{"formula": "Cs3Mn2Br8", "sg": "R-3m", "xc": "r2SCAN+U+rVV10", "net moment [μB per atom]": 0.69}
{"formula": "GdAgW2O8", "sg": "C2/m", "xc": "r²SCAN", "net moment [μB per atom]": 0.58}
{"formula": "Sr2VMoO6", "sg": "P4/mmm", "xc": "r2SCAN+U", "net moment [μB per atom]": 0.00}
{"formula": "CuIrTeO6", "sg": "P-31c", "xc": "r²SCAN", "net moment [μB per atom]": 0.22}
{"formula": "CaFeV(P2O7)2", "sg": "P1", "xc": "r2SCAN+U", "net moment [μB per atom]": 0.24}
{"formula": "Sr4MnTaO8", "sg": "Cmmm", "xc": "r2SCAN+U", "net moment [μB per atom]": 0.00}
{"formula": "Ba2Cu2RhF12", "sg": "P-1", "xc": "r2SCAN+U", "net moment [μB per atom]": 0.00}
{"formula": "Y4CoIr", "sg": "C2/c", "xc": "r²SCAN", "net moment [μB per atom]": 0.02}